Simulation summary

crystal & case & theory & remark & passivation reaction energy (negative if exothermic) exchanging atoms with black P and Si (Fermi level at mid-gap of Si) [eV] \\
\hline
phosphorus replacing a dangling-bond silicon atom back-bonded to three silicon atoms close to the Si(001)–Si$_{2}$N$_{2}$O interface & located in Si, interface 2 at a distance of 1.0 Å & HISS & one site in one model; not checked against measurements & -1.23 \\